Simulation summary

When tetragonal Cu5Ag4 [I4/m] is calculated with SevenNet-l3i5 (machine-learned potential), the lowest q = 0 optical phonon frequency ν_opt (minus sign if imaginary) is -36.29 cm⁻¹.
We ran DFT (PBEsol) on hexagonal La2O3 (ε_[11-20] = -2%, uniaxial) and found that its lowest q = 0 optical phonon frequency ν_opt (minus sign if imaginary) is 103.1 cm⁻¹, its average high-frequency dielectric constant is 4.865 and its static refractive index n(0) averaged over directions is 2.206. Experimentally, unstrained La2O3 (P-3m1) has an electronic permittivity of 4 (from refractive index squared) and a refractive index of 2.03 (at 589 nm).
When monoclinic Nb8Co4SnSb3 [Cm] is calculated with PET-OMat-S (machine-learned potential), the lowest q = 0 optical phonon frequency ν_opt (minus sign if imaginary) is 67.90 cm⁻¹.
When PbCdSe2 [Pmmn] is calculated with rev-vdW-DF2, the lowest q = 0 optical phonon frequency ν_opt (minus sign if imaginary) is 11.44 cm⁻¹.
When monoclinic C4H3N3 [Pc] is calculated with HSE06+D3(BJ), the lowest q = 0 optical phonon frequency ν_opt (minus sign if imaginary) is 62.48 cm⁻¹.
We ran SevenNet-l3i5 (machine-learned potential) on cubic Cs3SO4H [P-43m] and found that its lowest q = 0 optical phonon frequency ν_opt (minus sign if imaginary) is 26.84 cm⁻¹.
When monoclinic Mg2SnCdS4 [C2/m] is calculated with PET-MAD-S 1.6 (machine-learned potential), the lowest q = 0 optical phonon frequency ν_opt (minus sign if imaginary) is 72.05 cm⁻¹.
When tetragonal HfCoIn5 [P4/mmm] is calculated with PET-OMat-S (machine-learned potential), the lowest q = 0 optical phonon frequency ν_opt (minus sign if imaginary) is 70.58 cm⁻¹.
We ran PET-OMat-S (machine-learned potential) on orthorhombic Cs2Ag2NiPdSe4 [Pmm2] and found that its lowest q = 0 optical phonon frequency ν_opt (minus sign if imaginary) is -47.25 cm⁻¹.
We ran r2SCAN meta-GGA on an ultrathin sheet of TiS2 (in-plane ε_xx = ε_yy = +1%) and found that its lowest q = 0 optical phonon frequency ν_opt (minus sign if imaginary) is 131.1 cm⁻¹.
When monoclinic C18H10Cl2Sb2O4 [P21/c] is calculated with r²SCAN+D3(BJ), the lowest q = 0 optical phonon frequency ν_opt (minus sign if imaginary) is 19.13 cm⁻¹.
We ran PET-MAD-S 1.6 (machine-learned potential) on AuLi8 [I4/mmm] and found that its lowest q = 0 optical phonon frequency ν_opt (minus sign if imaginary) is 108.1 cm⁻¹.
When B2 HfRu [Pm-3m] (+3% uniaxial strain along [111], other dimensions held) is calculated with DFT (PBEsol), the lowest q = 0 optical phonon frequency ν_opt (minus sign if imaginary) is 151.8 cm⁻¹.
When KRbLa2O4 [P-6m2] is calculated with DFT (PBEsol), the lowest q = 0 optical phonon frequency ν_opt (minus sign if imaginary) is 35.80 cm⁻¹.
When NiAg6 [I4/mmm] is calculated with EAM (force field), the lowest q = 0 optical phonon frequency ν_opt (minus sign if imaginary) is 49.07 cm⁻¹.
We ran PET-OMat-S (machine-learned potential) on hexagonal YZn2Ga6 [P6/mmm] and found that its lowest q = 0 optical phonon frequency ν_opt (minus sign if imaginary) is -36.06 cm⁻¹.
When triclinic Na2Ba2UO2S4 [P-1] is calculated with DFT (PBEsol), the lowest q = 0 optical phonon frequency ν_opt (minus sign if imaginary) is 62.66 cm⁻¹, the average high-frequency dielectric constant is 5.284 and the static refractive index n(0) averaged over directions is 2.299.
When monoclinic MgCuMo2O8 [P2] is calculated with PET-OMat-S (machine-learned potential), the lowest q = 0 optical phonon frequency ν_opt (minus sign if imaginary) is 101.9 cm⁻¹.
When Ge7C [P-43m] is calculated with GFN1-xTB (tight binding), the lowest q = 0 optical phonon frequency ν_opt (minus sign if imaginary) is 70.13 cm⁻¹.
We ran PET-OMat-S (machine-learned potential) on orthorhombic W2Ru5Co [Amm2] and found that its lowest q = 0 optical phonon frequency ν_opt (minus sign if imaginary) is 91.22 cm⁻¹.
We ran DFT (PBEsol) on hexagonal RbAlAsH [P63mc] and found that its lowest q = 0 optical phonon frequency ν_opt (minus sign if imaginary) is 56.81 cm⁻¹, its average high-frequency dielectric constant is 6.128, its static refractive index n(0) averaged over directions is 2.475 and its extraordinary minus ordinary refractive index is -0.507.
When monoclinic FrAg2CuTe2 [C2/m] is calculated with DFT (PBEsol), the lowest q = 0 optical phonon frequency ν_opt (minus sign if imaginary) is 34.10 cm⁻¹.
When tetragonal Fe7Co3PdNi3 [P4mm] is calculated with DFT (PBEsol), the lowest q = 0 optical phonon frequency ν_opt (minus sign if imaginary) is 50.32 cm⁻¹.
When trigonal VMoSi3C5 [P3m1] is calculated with PET-MAD-S 1.6 (machine-learned potential), the lowest q = 0 optical phonon frequency ν_opt (minus sign if imaginary) is 92.98 cm⁻¹.